Ti-doped InGaZnO4 (R3m, 25% of In sites substituted, 3.1×10²¹ cm⁻³), crystal with separate Ga and Zn layers, neutral dopants in a periodic supercell, undoped r2SCAN lattice parameters, without SOC by r²SCAN (remark: the same calculation in HSE06 missed its lab check; dopant states pin the Fermi level, so the carrier count is an estimate) → E_F − E_V 2.711 eV, shift of the absorption edge to higher energy 0.969 eV